First-principles data

Formula; Symmetry; Case; Theory; Length of the most stretched Hf–Hf bond at 11.2% shear strain [Å]; Length of the most stretched Hf–Hf bond at 12.2% shear strain [Å]; Length of the most stretched Hf–Hf bond at 14% shear strain [Å]
Hf; P6₃/mmc; in shear on (10-10) along [-12-10], other stresses relaxed; r2SCAN meta-GGA; 3.397; 3.425; 3.476